Task: estimate the PBEsol on r2SCAN+rVV10 geometries result for Hf-substituted anatase TiO2 (1 Hf on Ti sites per 8 formula units) ((101) film at +2% biaxial strain, space group P1, the ideal anatase cell's axes) (remark: not checked against measurements).
Answer: a-axis Born effective charge averaged over the O atoms -3.26 e, mean O BEC along b -3.04 e and mean O Born charge Z* parallel to the c axis -2.78 e

Task: estimate the PBEsol on r2SCAN+rVV10 geometries result for the Ruddlesden-Popper phase Ca3Zr2O7 ((001) film at -2% biaxial strain, space group Cmc21, the ideal Ruddlesden-Popper cell's axes a ≤ b) (remark: not checked against measurements).
Answer: a-axis Born effective charge averaged over the O atoms -2.67 e, mean O BEC along b -2.67 e and mean O Born charge Z* parallel to the c axis -2.55 e

Task: estimate the PBEsol on r2SCAN+rVV10 geometries result for a rutile TiO2 supercell (8 formula units) containing 1 interstitial H plus 1 Al substituting for Ti (lowest arrangement found, stress-free, space group P1, the ideal rutile cell's axes a ≤ b) (remark: not checked against measurements).
Answer: a-axis Born effective charge averaged over the O atoms -2.77 e, mean O BEC along b -2.84 e, mean O Born charge Z* parallel to the c axis -3.30 e, a-axis Born effective charge averaged over the H atoms 0.76 e, mean H BEC along b 0.59 e and mean H Born charge Z* parallel to the c axis 0.46 e

Task: estimate the PBEsol on r2SCAN+rVV10 geometries result for anatase-type TiO2 containing 1 oxygen vacancy and 2 Ti-site La for every 16 formula units (lowest arrangement found, stress-free, space group P1, the ideal anatase cell's axes a ≤ b) (remark: not checked against measurements; the anatase cell is partly reconstructed; functionals give different space groups).
Answer: a-axis Born effective charge averaged over the O atoms -3.11 e, mean O BEC along b -2.88 e and mean O Born charge Z* parallel to the c axis -2.70 e

Q: What does PBEsol on r2SCAN+rVV10 geometries give for (Sc + Ta)-doped rutile TiO2 (8-f.u. cell, Ti sites substituted with 4 Sc and 4 Ta) (lowest arrangement found, stress-free, space group P-421m, the ideal rutile cell's axes a ≤ b) (remark: not checked against measurements)?
A: The a-axis Born effective charge averaged over the O atoms is -2.80 e, the mean O BEC along b is -2.80 e and the mean O Born charge Z* parallel to the c axis is -3.09 e.

Task: estimate the PBEsol on r2SCAN+rVV10 geometries result for Be-alloyed rock-salt MgO containing 1 Be in place of Mg per 16 formula units ((001) film at +2% biaxial strain, space group Cm, pseudocubic axes a ≤ b) (remark: not checked against measurements).
Answer: a-axis Born effective charge averaged over the O atoms -1.98 e, mean O BEC along b -1.98 e and mean O Born charge Z* parallel to the c axis -1.96 e

Task: estimate the PBEsol on r2SCAN+rVV10 geometries result for BaSnO3 crystallized in a perovskite lattice ((111) film at -2% biaxial strain, space group R-3m, pseudocubic axes a ≤ b ≤ c) (remark: not checked against measurements).
Answer: a-axis Born effective charge averaged over the O atoms -2.40 e, mean O BEC along b -2.40 e and mean O Born charge Z* parallel to the c axis -2.40 e

Q: What does PBEsol on r2SCAN+rVV10 geometries give for a (110)-oriented TiO2/GeO2 superlattice in the rutile structure (3 and 1 cation planes in turn, stress-free, space group Pmmm, the ideal rutile cell's axes a ≤ b) (remark: not checked against measurements)?
A: The a-axis Born effective charge averaged over the O atoms is -2.82 e, the mean O BEC along b is -2.82 e and the mean O Born charge Z* parallel to the c axis is -3.43 e.